DFT results

BiTl (R-3m) by DFT (PBEsol) (remark: doubtful) -> Fermi-surface average of vF 10.19 10⁵ m/s
tin (Sn) (Cmmm) by DFT (PBE) -> Fermi-surface average of vF 13.07 10⁵ m/s
CoFe2Pd (P4/mmm), constrained to the Fe2CoNi lattice by DFT (PBEsol) -> Fermi-surface average of vF 3.163 10⁵ m/s, maximum atom-resolved spin moment 2.380 Bohr magnetons
B2 cobalt aluminide (Pm-3m), 2.5 GPa by r2SCAN meta-GGA (remark: doubtful) -> Fermi-surface average of vF 3.028 10⁵ m/s
BaGd (Pm-3m), -1% biaxial strain in the (001) plane by r2SCAN meta-GGA -> Fermi-surface average of vF 3.919 10⁵ m/s, maximum atom-resolved spin moment 7.052 Bohr magnetons
niobium phosphide (NbP) (P63/mmc) by DFT (PBEsol) (remark: doubtful) -> Fermi-surface average of vF 2.879 10⁵ m/s
ZrCl (F-43m) by DFT-LDA (remark: doubtful) -> Fermi-surface average of vF 3.836 10⁵ m/s
CuGaOSe (P3m1), constrained to the CuGaOTe lattice by PBE+U (remark: doubtful) -> Fermi-surface average of vF 3.351 10⁵ m/s
WSi2 (Fm-3m) by PW91 (remark: doubtful) -> Fermi-surface average of vF 4.643 10⁵ m/s
MoN2Zr (P-6m2) by r2SCAN+SOC (remark: doubtful) -> Fermi-surface average of vF 2.567 10⁵ m/s
ordered AlAs0.5Sb0.5 (P4/mmm) by DFT-LDA (remark: doubtful) -> Fermi-surface average of vF 6.275 10⁵ m/s
zirconium nitride (ZrN) (P63/mmc), -0.5% isotropic strain within the (11-20) plane by DFT-LDA (remark: doubtful) -> Fermi-surface average of vF 4.908 10⁵ m/s
FeMnNiPt (P4mm) by DFT (PBEsol) -> Fermi-surface average of vF 3.546 10⁵ m/s, maximum atom-resolved spin moment 3.305 Bohr magnetons, VRH shear modulus G 91.67 GPa, Young's modulus (Voigt–Reuss–Hill average) 238.1 GPa, elastic tensor component C11 348.0 GPa, elastic tensor component C12 69.67 GPa
PtNiAuZn (F-43m) by DFT (PBE) -> Fermi-surface average of vF 4.685 10⁵ m/s
1T-palladium ditelluride by DFT-LDA (remark: doubtful) -> Fermi-surface average of vF 6.165 10⁵ m/s
GaInNSb (P3m1), -2% isotropic strain within the (0001) plane by DFT (PBEsol) (remark: doubtful) -> Fermi-surface average of vF 4.799 10⁵ m/s, strain energy per atom 6.789 meV per atom
Cu2Ir (P-3m1) by r2SCAN meta-GGA (remark: doubtful) -> Fermi-surface average of vF 4.194 10⁵ m/s
Ag3Co (Pmm2), +3% strain applied along the [100] axis by PW91 (remark: doubtful) -> Fermi-surface average of vF 2.498 10⁵ m/s
TaNbP2 (R-3m), on the lattice of TaNbAs2 by TPSS (remark: doubtful) -> Fermi-surface average of vF 5.066 10⁵ m/s
CoNiRu (P3m1), +2% isotropic strain within the (0001) plane by DFT (PBEsol) -> Fermi-surface average of vF 2.906 10⁵ m/s, spin polarization near the Fermi level -19.17 %, avg. in-plane stress (+ = tension) 10.28 GPa
FeMnTe2 (P-3m1), -0.5% strain applied along the [0001] axis by DFT (PBE) -> Fermi-surface average of vF 3.658 10⁵ m/s, maximum atom-resolved spin moment 3.513 Bohr magnetons
TaTiRu2 (P4/mmm), +4.5% shear strain between [110] and [001] by DFT (PBE) -> Fermi-surface average of vF 3.321 10⁵ m/s, strain energy per atom 8.795 meV per atom, tangential stress 4.099 GPa
CGePb2 (R3m) by SCAN (remark: doubtful) -> Fermi-surface average of vF 8.526 10⁵ m/s
LiPb (P-6m2) by PBE+D3(BJ)+SOC (remark: doubtful) -> Fermi-surface average of vF 10.42 10⁵ m/s
AlMg (Fd-3m) by DFT (PBEsol) -> Fermi-surface average of vF 9.978 10⁵ m/s, direction-averaged Drude plasma frequency 10.21 eV, direction-averaged ρλ 6.270 10⁻¹⁶ Ω m²
hcp silver by DFT (PBE) (remark: doubtful) -> Fermi-surface average of vF 12.70 10⁵ m/s
L12 yttrium trialuminide by DFT (PBEsol) (remark: doubtful) -> Fermi-surface average of vF 7.771 10⁵ m/s
L12 PdCu3 (Pm-3m), started as P4/mmm (form 2) by DFT (PBEsol) (remark: doubtful) -> Fermi-surface average of vF 6.145 10⁵ m/s
ordered Zr0.5Ti0.5N (P-6m2) by DFT (PBEsol) (remark: doubtful) -> Fermi-surface average of vF 4.302 10⁵ m/s
HfHgNSb (P3m1) by DFT (PBE) -> Fermi-surface average of vF 3.110 10⁵ m/s
RbLiAu2 (P4/mmm), at 2 GPa by PBE+D3(BJ) (remark: doubtful) -> Fermi-surface average of vF 6.051 10⁵ m/s
AuCu3-type YSn3 (Pm-3m) by r2SCAN meta-GGA -> Fermi-surface average of vF 7.651 10⁵ m/s, VRH shear modulus G 19.46 GPa, Young's modulus (Voigt–Reuss–Hill average) 52.99 GPa, elastic tensor component C11 77.96 GPa, elastic tensor component C12 56.82 GPa, elastic tensor component C44 29.25 GPa